First-principles data

HSE12s run on Ni4Cu3 (I4/mmm), (100) surface, 4.9 Å film (remark: doubtful: it includes the strain energy of another functional's geometry) finished: surface formation energy = 0.9 J/m²
PET-OMat-S (machine-learned potential) run on Al₂GeTe(110) surface (No. 122), 14.8 Å thick film finished: surface formation energy = 0.5 J/m²
DFT-PBEsol run on LaSbO4 (C2/c), (001) surface, 8.2 Å film finished: surface formation energy = 1.1 J/m²
HISS run on Cl₆KLiPd(112̄0) surface (No. 149), 9.4 Å thick film (remark: doubtful: it includes the strain energy of another functional's geometry) finished: surface formation energy = 0.4 J/m²
PET-OMAD-S+D3(BJ) (machine-learned potential) run on Al₂As₅B₂In(112̄0) surface (No. 160), 5.7 Å thick film finished: surface formation energy = 0.7 J/m²
r2SCAN+SOC run on Ga₃PdSn(010) surface (No. 11), 7.8 Å thick film (remark: doubtful: it includes the strain energy of another functional's geometry) finished: surface formation energy = 0.7 J/m²
HISS+SOC run on rock-salt PoSr(001) surface, 13.5 Å thick film (remark: doubtful: it includes the strain energy of another functional's geometry) finished: surface formation energy = 0.3 J/m²
DFT-PBEsol run on Cu₂Pd₃(110) surface (No. 123), 7.7 Å thick film finished: surface formation energy = 1.9 J/m²
DFT-r2SCAN run on Ca₂Ni(001) surface (No. 63), 9.9 Å thick film finished: surface formation energy = 0.7 J/m²
DFT-HSE06 run on A-type O₃Y₂(101̄1) surface (No. 164), 16.6 Å thick film finished: surface formation energy = 2.0 J/m²; vs experimental value: O3Y2 (cubic, Ia-3): mean surface energy = 1.66 J/m² (surface enthalpy)
DFT-r2SCAN run on Ta2WN3 (P-6m2), (11-20) surface, 8.7 Å film finished: surface formation energy = 2.6 J/m²
r2SCAN+SOC run on La₂PdRu(110) surface (No. 225), 12.6 Å thick film (remark: doubtful: it includes the strain energy of another functional's geometry) finished: surface formation energy = 0.9 J/m²